PBEsol on HSE06 geometries run on zinc-blende silicon carbide, vacancy-phosphorus pair (VC–PSi), 3C polytype, charge +2, spin 1/2, about C3v symmetry, nucleus: Si with 4 C at 1.88 to 1.91 Å, 6.27 Å from the atom with the most spin, mean of 3 alike (remark: the isotropic part lacks core polarization) finished: isotropic HFCC of ²⁹Si = -3.13 MHz, A_dip(²⁹Si) (A∥ = A_iso + 2A_dip) = -0.67 MHz
r2SCAN on HSE06 geometries run on silicon (Si), selenium-sulfur pair (SeSi–SSi), charge +1, spin 1/2, about C3v symmetry, nucleus: Si with 4 Si at 2.35 to 2.37 Å, 5.9 Å from the atom with the most spin, mean of 6 alike (remark: probably depends on the cell's size; sensitive to the k-mesh; the isotropic part lacks core polarization) finished: isotropic HFCC of ²⁹Si = -10.8 MHz, A_dip(²⁹Si) (A∥ = A_iso + 2A_dip) = -0.41 MHz